NiPtFe4 in P2/m, no. 10 by PBEsol+DMFT => max. long-lived d moment (PM state) 1.911 Bohr magnetons, largest instantaneous d-shell moment m_inst 2.451 Bohr magnetons, quasiparticle mass enhancement 4.102
TiTa2Ge2 in P4/mbm by PBEsol+DMFT => max. long-lived d moment (PM state) 0.097 Bohr magnetons, largest instantaneous d-shell moment m_inst 1.601 Bohr magnetons, quasiparticle mass enhancement 1.083